Calculated properties

amorphous InGaZnO4 (cooled at 270 K/ps), O atom (neighbours Zn at 1.95 Å (which has 4 O), In at 2.10 Å (5 O), In at 2.20 Å (6 O); H at 2.30 Å; 2.3 Å from the defect) at interstitial H (charge 0; as H on metal; nearest metals Zn at 1.8 Å, Zn at 2.0 Å, In at 2.3 Å, Ga at 2.7 Å and Ga at 3.1 Å); HSE06 on r²SCAN geometries (remark: a learned potential made the glass; this form is never the stable one in HSE06); ¹⁷O a<sub>iso</sub>: -33.0 MHz; smallest-magnitude ¹⁷O A-tensor principal component: 4.0 MHz; principal ¹⁷O hyperfine coupling constant of intermediate magnitude: 4.0 MHz; ¹⁷O HFC tensor principal value of greatest magnitude: -109 MHz